Simulation summary

At the HSE level, orthorhombic Sc2Co2MnFeGe4 (C222) (remark: not the ground state; doubtful: the cells may be in different spin or electronic states, so their differences needn't come from the stated change) shows a mixing enthalpy with respect to I-4m2 ScCoFeGe2 and I-4m2 ScCoMnGe2 of -150.4 meV per atom.